| Compound | Symmetry | System | Theory | Remark | Result |
|---|---|---|---|---|---|
| w-aluminum nitride | - | complex formed by an yttrium atom occupying an aluminum lattice site and a native nitrogen interstitial, charge -1, atom: Al with 5 N at 1.86 to 1.94 Å, 1.9 Å from the defect | DFT (r2SCAN) | - | QTAIM atomic charge of Al in the ground state 2.42 e; Bader charge difference Δq of Al (defective minus pristine crystal) 0.02 e |
| hexagonal La2O3 | P-3m1 | Al on La's site next to Hf on La's site, charge -1, atom: Al with 4 O at 1.77 to 1.84 Å, 1 Hf at 3.14 Å and 2 La at 3.23 Å, part of the defect | DFT (r2SCAN) | - | QTAIM atomic charge of Al in the ground state 2.44 e |
| hydroxylated α-Al2O3(0001), with 15.3 bridging OH per nm² | - | Al atom (in C4H10AlO; bonded to O and C, and to 2 O of the surface) of the adsorbed product of the step O-AlEt2* + H2O2 → O-AlEt(OEt)* + H2O (earlier: AlEt3 monomer binds at O-H and loses Et as C2H6), coverage 0.73 per nm² | r²SCAN on r²SCAN+rVV10 geometries | the product may have lower forms | Q_Bader of Al (ground state) 2.42 e; Bader charge on core-ionised Al, counting the hole's positive charge 2.72 e; extra electrons in the adsorbate's Bader volumes with the core hole relative to the ground state (overestimate of charge transfer) 0.27 |